| compound | symmetry | functional | remark | E − EZB [meV/atom] |
|---|---|---|---|---|
| AlAs | Cmcm, orthorhombic | GFN1-xTB (tight binding) | doubtful | -92.22 |
| SnGe | P63mc | PET-MAD-S 1.6 (machine-learned potential) | - | 10.99 |
| rock-salt SiC | Fm-3m | DFT-LDA | doubtful: it includes the strain energy of another functional's geometry | 673.2 |
| ZnSe | P4/nmm, tetragonal | PET-OMAD-S+D3(BJ) (machine-learned potential) | - | 149.0 |
| CdS | P6̄m2, hexagonal | TPSS | doubtful: it includes the strain energy of another functional's geometry | 257.1 |
| GaSb | I4̄m2, tetragonal | GGA-PBEsol | doubtful: it includes the strain energy of another functional's geometry | 135.9 |
| rocksalt GaP | - | GGA-PBE | doubtful: it includes the strain energy of another functional's geometry | 369.6 |
| BP | P6₃/mmc, hexagonal | SevenNet-l3i5 (machine-learned potential) | doubtful: it relaxed to a cell whose proportions differ from the given one's by over 8% | 1182 |